Q: What does strained cells' stresses (r²SCAN+rVV10) give for ZnBa3O4 (space group R-3c, #167)?
A: The P-wave modulus (AMSET input) is 129 GPa.

Q: What does strained cells' stresses (r²SCAN) give for ordered Mg0.2Zn0.8Te (space group I-4, #82) (temperature: 900, bands: hse06, carriers: holes, doping: 19)?
A: The P-wave modulus (AMSET input) is 76 GPa.

Q: What does strained cells' stresses (r²SCAN) give for MgSbO3 (space group R3, #146)?
A: The P-wave modulus (AMSET input) is 213 GPa.

Q: What does strained cells' stresses (r²SCAN+rVV10) give for ScCuSrTe3 (space group Cmcm, #63)?
A: The P-wave modulus (AMSET input) is 76 GPa.

Q: What does strained cells' stresses (r²SCAN) give for Mg2SbN3 (space group C2/m, #12) (temperature: 600, bands: hse06, carriers: holes, doping: 19)?
A: The P-wave modulus (AMSET input) is 351 GPa.

Q: What does strained cells' stresses (r²SCAN) give for CdAg2SiS4 (space group Pc, #7) (temperature: 600, bands: hse06, carriers: electrons, doping: 19)?
A: The P-wave modulus (AMSET input) is 82 GPa.

Q: What does strained cells' stresses (r²SCAN) give for CuPN2 (space group I-42d)?
A: The P-wave modulus (AMSET input) is 365 GPa.

Q: What does strained cells' stresses (r²SCAN+rVV10) give for PtK2S2 (space group Immm, #71) (temperature: 600, bands: hse06, carriers: electrons, doping: 19)?
A: The P-wave modulus (AMSET input) is 74 GPa.

Q: What does strained cells' stresses (r²SCAN+rVV10) give for ordered Hg0.2Cd0.8S (space group R3m, #160)?
A: The P-wave modulus (AMSET input) is 83 GPa.

Task: estimate the strained cells' stresses (r²SCAN+rVV10) result for Ir2CaP2 (space group P3221, #154).
Answer: P-wave modulus (AMSET input) 229 GPa

Task: estimate the strained cells' stresses (r²SCAN) result for MgAg2GeS4 (space group Pc, #7) (temperature: 900, bands: hse06, carriers: electrons, doping: 19).
Answer: P-wave modulus (AMSET input) 81 GPa

Q: What does strained cells' stresses (r²SCAN) give for SnCaSr (space group Pnma, #62)?
A: The P-wave modulus (AMSET input) is 61 GPa.

Q: What does strained cells' stresses (r²SCAN+rVV10) give for AlCdSbTe (space group R3m, #160) (temperature: 900, carriers: electrons, doping: 19)?
A: The P-wave modulus (AMSET input) is 79 GPa.

Task: estimate the strained cells' stresses (r²SCAN+rVV10) result for aluminium monosulfide (space group P63/mmc, #194).
Answer: P-wave modulus (AMSET input) 64 GPa

Q: What does strained cells' stresses (r²SCAN) give for Si2BP (space group I-42d)?
A: The P-wave modulus (AMSET input) is 268 GPa.

Task: estimate the strained cells' stresses (r²SCAN+rVV10) result for Ga2Sr3As4 (space group C2/c, #15) (temperature: 600, carriers: holes, doping: 19).
Answer: P-wave modulus (AMSET input) 88 GPa

Task: estimate the strained cells' stresses (r²SCAN+rVV10) result for magnesium indium telluride (space group I-4, #82).
Answer: P-wave modulus (AMSET input) 47 GPa

Q: What does strained cells' stresses (r²SCAN+rVV10) give for TlTeI3 (space group P21/c, #14) (temperature: 900, bands: hse06, carriers: holes, doping: 19)?
A: The P-wave modulus (AMSET input) is 22 GPa.

Q: What does strained cells' stresses (r²SCAN+U) give for majindeite (Mo3Mg2O8)?
A: The P-wave modulus (AMSET input) is 291 GPa.

Task: estimate the strained cells' stresses (r²SCAN+rVV10) result for W7MoSe16 (space group P-6m2).
Answer: P-wave modulus (AMSET input) 102 GPa

Q: What does strained cells' stresses (r²SCAN+U) give for TiGe2O6 (space group P42/mnm, #136) (temperature: 900, bands: hse06, carriers: holes, doping: 19)?
A: The P-wave modulus (AMSET input) is 429 GPa.

Q: What does strained cells' stresses (r²SCAN+rVV10) give for ordered CuIn0.5Ga0.5Te2 (space group I-4, #82)?
A: The P-wave modulus (AMSET input) is 87 GPa.

Task: estimate the strained cells' stresses (r²SCAN+rVV10) result for Cs4P2Se9 (space group C2/c, #15).
Answer: P-wave modulus (AMSET input) 24 GPa

Q: What does strained cells' stresses (r²SCAN+rVV10) give for ordered ZnSe0.75S0.25 (space group R3m, #160)?
A: The P-wave modulus (AMSET input) is 112 GPa.

Q: What does strained cells' stresses (r²SCAN+rVV10) give for SnIn2ZnP4 (space group I-42m, #121)?
A: The P-wave modulus (AMSET input) is 124 GPa.

Task: estimate the strained cells' stresses (r²SCAN) result for K4U5O21Te2 (space group P-1, #2).
Answer: P-wave modulus (AMSET input) 70 GPa

Q: What does strained cells' stresses (r²SCAN+rVV10) give for AgAlTe2 (space group I-42d) (temperature: 600, bands: hse06, carriers: electrons, doping: 19)?
A: The P-wave modulus (AMSET input) is 73 GPa.

Q: What does strained cells' stresses (r²SCAN+rVV10) give for cubic sodium tetraselenoantimonate (space group I-43m, #217)?
A: The P-wave modulus (AMSET input) is 33 GPa.

Q: What does strained cells' stresses (r²SCAN+rVV10) give for Zn2CdSe3 (space group Cc, #9)?
A: The P-wave modulus (AMSET input) is 94 GPa.

Q: What does strained cells' stresses (r²SCAN+rVV10) give for stannite CuZn2GaSe4 (space group I-42m)?
A: The P-wave modulus (AMSET input) is 112 GPa.

Task: estimate the strained cells' stresses (r²SCAN) result for In3ScS6 (space group I41/amd, #141) (temperature: 900, bands: hse06, carriers: holes, doping: 19).
Answer: P-wave modulus (AMSET input) 89 GPa

Task: estimate the strained cells' stresses (r²SCAN+rVV10) result for LiRbTe (space group P4/nmm, #129).
Answer: P-wave modulus (AMSET input) 36 GPa